Calculated properties

With r2SCAN+rVV10, we obtain for an m-ZrO₂ (111) slab in vacuum (P21/c, 6 cation layers) (Y-doped in the first subsurface cation layer, 2 Y on Zr sites and 1 oxygen vacancy per 49 Å², unpassivated) (remark: not checked against measurements) an average effective coordination number (ECN) of yttrium atoms of 6.6, an average nearest-neighbor bond length of Y of 2.298 Å, an average Bader charge on the yttrium atoms of 2.25 e, an Y–Y nearest-neighbour separation of 3.54 Å, a d_min(Y–V_O) of 3.55 Å and an average change in bond vectors far from the dopants of 0.05 Å.
With r2SCAN+rVV10, we obtain for a free-standing (101) film of 6 cation layers cut from tetragonal (P42/nmc) Hf0.5Zr0.5O2 (indexed on a 3.6 × 3.6 × 5.2 Å cell, Hf and Zr in alternate planes, bare, doped with 1 Y for Hf and 1 interstitial H per 45 Å² cell, dopants in the second cation layer) (remark: not checked against measurements; the doped film is only metastable) an average effective coordination number (ECN) of yttrium atoms of 7.6, an average nearest-neighbor bond length of Y of 2.335 Å, an average Bader charge on the yttrium atoms of 2.26 e, a shortest d(Y–H) of 3.85 Å and an average change in bond vectors far from the dopants of 0.03 Å.